First-principles data

r²SCAN on HSE06 geometries run on wurtzite AlN (P63mc), Y on Al's site next to a vacancy of N, charge -1, spin 1, about Cs symmetry, nucleus: Al with 4 N at 1.86 to 1.90 Å, 5.32 Å from the atom with the most spin, mean of 2 alike (remark: the ground state is unsure; the isotropic part lacks core polarization) finished: isotropic ²⁷Al hyperfine coupling a = 16.5 MHz, axial ²⁷Al hyperfine coupling b (A∥ = a + 2b) = 1.08 MHz